{"compound": "SiH3(NMe2) adsorbed on Ge(111), with one Cl on each top Ge atom", "system": "coverage 0.80 per nm², intact", "method": "ωB97M-V//r2SCAN+rVV10", "remark": "not checked against measurements", "E_slab+ads − E_slab − E_ads,free [eV]": -0.35}
{"compound": "gallium phosphide (GaP)", "system": "Hf substituting for Ga (HfGa), in its lowest form at each charge", "method": "HSE", "remark": "a charge isn't stable at this strain; not checked against measurements", "defect level (0/-1) above E_v with -2% biaxial strain in the (001) plane, in the energetically preferred orientation [eV]": 2.090, "defect level (0/-1) above E_v with +2% biaxial strain in the (001) plane, in the energetically preferred orientation [eV]": 2.047}
{"compound": "alpha-quartz germanium dioxide", "space_group": "P3₁21, No. 152", "system": "Ag interstitial (Agᵢ)", "method": "r2SCAN with HSE06 band edges + a hydrogenic model with r2SCAN's band mass", "remark": "a lower state may be missing; less sure for a partly filled d or f shell; the host's gap may be too narrow", "ε(+/0) − E_v [eV]": 5.33, "E_c − ε(+/0) [eV]": 0.16}
{"compound": "the reaction AlH(CH3)2* + CuCl* → AlH(CH3)2Cl* + Cu* on Al/Cu-terminated η2-CuAl(001) (axes b < c < a)", "method": "r2SCAN+rVV10//rev-vdW-DF2", "remark": "the same calculation in rev-vdW-DF2 missed its lab check", "E_act vs. separately adsorbed reactants [eV]": 0.72}
{"compound": "SiH₃OC(CH₃)(CHC(CH₃)(O))* → acac* + SiH₃* on Ru(101̄1)", "system": "acac: acetylacetonate", "method": "r2SCAN+rVV10//rev-vdW-DF2", "remark": "the same calculation in rev-vdW-DF2 missed its lab check; the path may rise further; it probably has a faster way to split; only an estimate, as no saddle converged", "apparent activation energy relative to the gas-phase reactant [eV]": -1.30}
{"compound": "amorphous In-Ga-O with In:Ga = 2:1", "system": "O atom (bonded to 2 In and 1 Ga; 3.69 Å from the defect) at interstitial H (charge -1; as a hydroxyl; nearest metals Ga at 2.5 Å, In at 2.7 Å, In at 2.8 Å, In at 3.0 Å and In at 3.1 Å)", "method": "LAK on r2SCAN geometries", "remark": "such values missed their lab check; a learned potential made the glass; it may ionize in a larger cell; metals trap two of the electrons, and in HSE06 such forms are almost never as stable as charge +1; includes a lasting rearrangement of the glass", "¹⁷O quadrupolar coupling constant C_Q [MHz]": 3.90}
{"compound": "an N dangling bond (backed by three Ga) with added F near the interface of Al2SiO5 on GaN(0001)", "system": "1.2 Å into the GaN from interface 2, the N face, (000-1), of GaN against Al2SiO5", "method": "HISS", "remark": "one site in one model; a lower structure may be missing; the passivant doesn't stay bonded at the defect; the defect moves or rebonds away from this site; its depth differs with its charge; the same calculation in HSE06 missed its lab check", "(0/-1) charge transition level above the VBM of GaN [eV]": 0.49, "(-1/-2) charge transition level above the VBM of GaN [eV]": 2.37}
{"compound": "hydrogenated amorphous silicon, with 10% H (modelled as H12Si108)", "system": "reaction Si-Si + CH3OH → Si-OCH3 + H-Si of one molecule with one Si-Si bond, at one 2.47 Å bond picked for a low transition state, with the attacked Si bonded to 4 Si, and the leaving Si to 4 Si at angles of 102°, 104° and 135° to the bond", "method": "r2SCAN+rVV10", "remark": "a learned potential made the glass; other bonds change too; some cells of the glass have a lower form; the highest of 3 saddles", "ΔE_ZPE at the TS (vs. free gas + empty glass) [eV]": -0.13}
{"compound": "the aqueous oxidation of the Si-Si bond of SiH(NH2)2-SiH3 (a cluster model of silicon-rich nitride) by H2O2", "system": "3 further explicit waters, etchant at 1 mol/L, multistep oxidation", "method": "r2SCAN-D4/SMD//B3LYP-D4", "remark": "this method missed its lab check; the change with temperature is unreliable; rough, as its top isn't a saddle", "decadic logarithm of the Eyring–Polanyi rate per bond in s⁻¹ at 80 °C with etchant at 1 mol dm⁻³": 4.4}
{"compound": "amorphous In-Ga-Zn-O (In:Ga:Zn = 1:3:6)", "system": "O atom (bonded to 1 Ga and 2 Zn at 1.82 to 1.93 Å), defect-free, quenched sample 6", "method": "r2SCAN with semicore states", "remark": "such values missed their lab check; a learned potential made the glass", "¹⁷O quadrupolar coupling constant C_Q [MHz]": 4.86}
{"compound": "a-Si₃N₄ with NH₂ and NH (reconstructed) + 3.4 HF nm⁻²", "system": "recoil ejection of SiF(NH2) from the surface, kick along the outward normal to the group SiF(NH2) as a whole, which has 2 Si-N bonds to the surface and whose Si lies 2.02 Å below the highest atom, 1.16 nm² cell at 0 K, one trajectory after a recoil of 14.58 eV", "method": "r2SCAN molecular dynamics", "remark": "a learned potential made the glass", "net potential-energy increase ΔE_p after 8.08 fs [eV]": 2.19, "net potential-energy increase ΔE_p after 16.67 fs [eV]": 5.15, "net potential-energy increase ΔE_p after 29.27 fs [eV]": 8.60, "net potential-energy increase ΔE_p after 47.19 fs [eV]": 11.83, "net potential-energy increase ΔE_p after 81.17 fs [eV]": 10.23, "net potential-energy increase ΔE_p after 119.64 fs [eV]": 10.79}
{"compound": "amorphous In-Ga-Zn oxide (In:Ga:Zn = 5:1:6)", "system": "metal with a share of the trapped electrons at an O vacancy (charge 0)", "method": "LAK on r2SCAN geometries", "remark": "such values missed their lab check, which had only other elements; a learned potential made the glass; some sites may ionize in a larger cell; some sites include a lasting rearrangement of the glass", "mean absolute nuclear quadrupole coupling constant C_Q of indium-115 across the 3 sites with 5 bonded oxygen neighbours [MHz]": 213}
{"compound": "In atom inserted into amorphous Ta₄N₅", "system": "relaxed from the largest voids, mean over sites", "method": "r²SCAN", "remark": "this method missed its lab check; a learned potential made the glass; other atoms move most in some hops; single hops understate the barrier to diffusion", "min E_m (single hop) [eV]": 1.71}
{"compound": "thermal ALD of W on W(110) from W(CO)6, then N2O", "system": "doses: 10 Pa for 2 s then 100 Pa for 10 s, with 5 s purges", "method": "a mean-field microkinetic model on optB88-vdW//rev-vdW-DF2 (worse than guessing on published processes)", "remark": "this model missed its lab check; the model has no sink for the precursor's carbon, so any that stays limits growth; saturation is unsure, as dense layers rebuild the surface; self-limited growth, with solid W17O47 favoured; not yet steady", "net growth per cycle of tungsten at a deposition temperature of 200 °C [atoms/nm²]": 1.8, "net growth per cycle of tungsten at a deposition temperature of 300 °C [atoms/nm²]": 2.4}
{"compound": "one V atom on free-standing monolayer 1T-TiS2 with one S vacancy in the upper face", "method": "RPBE on r2SCAN+rVV10 geometries", "remark": "not checked against measurements; a trap on the path costs more to leave; assumes that the spin changes freely", "crossing barrier from the upper face to the lower face, with the landed adatom as initial state [eV]": 0.64, "energy barrier for penetration through the sheet from below, measured from the landing site [eV]": 1.18}
{"compound": "amorphous Ga-Zn oxide (Ga:Zn = 2:1)", "system": "13 O atoms (those within 4 Å of the defect) at an O vacancy (charge +2; the missing O was bonded to 2 Ga and 1 Zn; nearest metals Ga at 2.0 Å, Ga at 2.3 Å, Zn at 2.5 Å, Ga at 3.1 Å and Ga at 3.4 Å)", "method": "r²SCAN", "remark": "not checked against measurements; a learned potential made the glass; includes a lasting rearrangement of the glass; without the cell's charged background, about 0.2 eV higher per unit of positive charge", "average initial-state O 1s core-level binding energy shift relative to the same atoms in the defect-free structure [eV]": 0.21}
{"compound": "(101)-oriented α-cristobalite SiO₂ with a single-silanol surface concentration of 4.9 × 10¹⁴ cm⁻²", "system": "Hf atom (in Cl2Hf; bonded to 2 Cl, and to 2 O of the surface) of the adsorbed product of the step O-HfCl3* + H → O-HfCl2* + HCl (earlier: HfCl4 binds at O-H and loses Cl as HCl), coverage 0.61 per nm²", "method": "HSE06 ΔSCF on r2SCAN+rVV10 geometries", "remark": "its lab check passed, but had no case like this; its calibration, in a metal, may not carry over; the product may have lower forms; about the mean of a spin-split line; less sure for a transition metal in a compound", "Hf 4f7/2 BE (vs. E_vac of the adsorbate-free surface, one-point calibration to experiment) [eV]": 22.15}
{"compound": "cluster of 6 Zn atoms on the bare MgO(100) surface", "system": "lowest heaped or upright form", "method": "r2SCAN+rVV10", "shortest Zn-Zn distance in the cluster [Å]": 2.46, "nearest-neighbour distance to surface O [Å]": 2.15, "net atomic charge summed over the cluster, Bader method [e]": -0.19, "cluster-projected net spin moment, Hirshfeld scheme [μ_B]": 0.0, "cluster adhesion energy referenced to the unrelaxed gas-phase cluster in its supported shape (positive means bound) [eV]": 1.80}
{"compound": "ReCl₅···H₂O₂ precursor complex on the gas-phase protolysis pathway to Re(OOH)Cl₄ + HCl", "system": "triplet", "method": "r2SCAN-D4//ωB97X-D3(BJ)", "remark": "not checked against measurements; strong spin-orbit coupling is left out", "relative enthalpy ΔH at 298 K (isolated reactants taken as zero) [kJ/mol]": -58.1}
{"compound": "amorphous InGaZnO₄ surface at a coverage of 6.9 OH per nm²", "system": "C atom (in C2H6GaO; bonded to 3 H and C) of the adsorbed product of the step O-GaEt2* + H2O → O-GaEt(OH)* + C2H6 (earlier: GaEt3 binds at O-H and loses Et as C2H6), coverage 0.86 per nm²", "method": "r2SCAN ΔSCF on r2SCAN+rVV10 geometries", "remark": "not checked against measurements; one small patch, and a learned potential made the glass; the surface is metastable, as it has a lower form; the product may have lower forms", "C 1s CLS (zero at C attached to 3 H and C in gas-phase Et3Ga) [eV]": -0.76, "initial-state part of the C 1s shift (relative to C bonded to 3 H and C in gaseous GaEt3) [eV]": -0.05}
{"compound": "amorphous Ga-Zn-O with Ga:Zn = 5:1", "system": "O atom (bonded to 2 Ga and 1 Zn; 3.37 Å from the defect) at interstitial H (charge +1; as a hydroxyl; nearest metals Ga at 2.4 Å, Ga at 2.4 Å, Ga at 2.8 Å, Zn at 2.9 Å and Ga at 3.0 Å)", "method": "HSE06 on r2SCAN geometries", "remark": "such values missed their lab check; a learned potential made the glass", "¹⁷O quadrupolar coupling constant C_Q [MHz]": 5.41}
{"compound": "hydroxylated m-HfO₂(1̄11) (2.3 terminal OH and 2.3 μ-OH per nm²)", "system": "band of the bend of CH bonded to two C and Hf (mixed with the bend of OH bonded to two Hf; the 6th highest in wavenumber of 6 such; 7 modes per cell) at the reacting site after the step O-H* + HfCp2Cl2 → O-Hf(C5H5)2Cl* + HCl, 1.3 nm² cell", "method": "GGA-PBEsol", "remark": "not checked against measurements; the product may have lower forms", "per-cell infrared absorption intensity for light polarized normal to the surface [km/mol]": 92}
{"compound": "wurtzite Al₀.₆₇Sc₀.₃₃N(0001) thin-film capacitor with its top and bottom Pt(111) electrodes shorted together", "system": "8 cation planes thick, ordered alloy with zigzag chains of the rarer cation, fcc Pt strained to fit the film, single domain, with 1/3 F added for each outermost cation at its top interface, polarized toward the top interface", "method": "RPBE on r2SCAN+rVV10 geometries", "remark": "not checked against measurements", "out-of-plane electric field E_film (negative if opposed to the polarization P) [MV/cm]": -4.2}
{"compound": "cristobalite-like GeSe2", "space_group": "I-42d, no. 122", "system": "cerium on the germanium site", "method": "HSE", "remark": "this charge state isn't settled", "closest cerium–selenium distance, charge state +1 [Å]": 2.74, "off-center displacement of Ce (charge state +1) [Å]": 2.46, "closest cerium–selenium distance, charge state -1 [Å]": 2.79, "off-center displacement of Ce (charge state -1) [Å]": 1.05, "closest cerium–selenium distance, charge state -3 [Å]": 2.83, "off-center displacement of Ce (charge state -3) [Å]": 0.29}